PBE+D4 predicts that Zn4SbB3O10 (Cm) (remark: doubtful) has a directionally averaged hole effective mass (harmonic mean) of 2.721 mₑ.
PBEsol predicts that Mg3In2GeO8 (Cm) (lattice fixed to that of Cd3In2GeO8) (remark: doubtful) has a directionally averaged hole effective mass (harmonic mean) of 8.683 mₑ.
PBE gives Zn2SnSiO6 (R3) ((0001) in-plane biaxial strain of +3%) a directionally averaged hole effective mass (harmonic mean) of 3.184 mₑ and an average in-plane stress (tensile positive) of 10.60 GPa.
PBEsol gives K3Sb2Cl9 (P321) ((0001) in-plane biaxial strain of -3%) a directionally averaged hole effective mass (harmonic mean) of 0.873 mₑ, a total energy per atom referenced to zero strain of 2.718 meV atom⁻¹ and an average in-plane stress (tensile positive) of -0.413 GPa.
PBE gives Cd2ZnSe3 (I-4m2) ((001) in-plane biaxial strain of +1%) a directionally averaged hole effective mass (harmonic mean) of 0.170 mₑ, a total energy per atom referenced to zero strain of 0.704 meV atom⁻¹ and an average in-plane stress (tensile positive) of 0.487 GPa.
LAK predicts that CuMnO2 (P-1) (P = 2.5 GPa) (remark: doubtful) has a directionally averaged hole effective mass (harmonic mean) of 2.280 mₑ.
PBE+D3(BJ) predicts that lithium aluminum disulfide (LiAlS2) (R3m) (remark: doubtful) has a directionally averaged hole effective mass (harmonic mean) of 0.857 mₑ.
revPBE gives SnPbSi2O8 (Imm2) (at 5 GPa) a directionally averaged hole effective mass (harmonic mean) of 1.468 mₑ.
r2SCAN gives NaMgGaO3 (C2/c) a directionally averaged hole effective mass (harmonic mean) of 2.354 mₑ.
vdW-DF gives ScPb2NbO6 (Amm2) (remark: doubtful) a directionally averaged hole effective mass (harmonic mean) of 0.706 mₑ.
LAK predicts that SiGe5N8 (Pm) ((001) in-plane biaxial strain of +3%, no out-of-plane cell relaxation) has a directionally averaged hole effective mass (harmonic mean) of 1.460 mₑ.
GLLB-SC gives Ge3Si3N8 (Imm2) ((001) in-plane biaxial strain of +1%) a directionally averaged hole effective mass (harmonic mean) of 0.913 mₑ.
GLLB-SC predicts that Sn2ZrS5Se (P3m1) has a directionally averaged hole effective mass (harmonic mean) of 0.623 mₑ.
GLLB-SC gives Ge3HfO8 (Immm) a directionally averaged hole effective mass (harmonic mean) of 1.942 mₑ.
PBE predicts that HfZr2O6 (P-3m1) (P = 2 GPa) has a directionally averaged hole effective mass (harmonic mean) of 0.720 mₑ.
r²SCAN+SOC predicts that alpha-plumbous oxide has a directionally averaged hole effective mass (harmonic mean) of 2.759 mₑ.
PBE gives moissanite-6H (carborundum) ((0001) in-plane biaxial strain of +1.6%) a directionally averaged hole effective mass (harmonic mean) of 0.504 mₑ, a total energy per atom referenced to zero strain of 8.580 meV atom⁻¹ and an average in-plane stress (tensile positive) of 8.644 GPa. In the lab, unstrained SiC (6H, P63mc) shows a hole mass of 1 m_e.
LDA gives Sc2In2Al3N7 (R3m) a directionally averaged hole effective mass (harmonic mean) of 0.628 mₑ.
PBEsol gives Na3LiZn2S4 (Imm2) (under uniaxial strain of +0.8% in the [100] direction) (remark: doubtful) a directionally averaged hole effective mass (harmonic mean) of 1.150 mₑ.
PBEsol predicts that K4AgAlSn2 (C2/m) (remark: doubtful: the gap is so narrow that the bands may be inverted) has a directionally averaged hole effective mass (harmonic mean) of 0.824 mₑ.
PBEsol predicts that Rb2Ni3S4 (Fmmm) (under uniaxial strain of -1.5% in the [010] direction) (remark: doubtful) has a directionally averaged hole effective mass (harmonic mean) of 1.987 mₑ.
rev-vdW-DF2 predicts that PbCdSSe (R3m) (+3% biaxial strain in the (0001) plane, other dimensions held) has a directionally averaged hole effective mass (harmonic mean) of 0.567 mₑ, a total energy per atom referenced to zero strain of 14.59 meV atom⁻¹ and an average in-plane stress (tensile positive) of 3.002 GPa.
PBE predicts that WMoO6 (Amm2) (under +3.38% shear between [010] and [001]) (remark: doubtful) has a directionally averaged hole effective mass (harmonic mean) of 1.609 mₑ.
PBEsol gives Li2PbHfSe4 (Pmm2) a directionally averaged hole effective mass (harmonic mean) of 0.465 mₑ.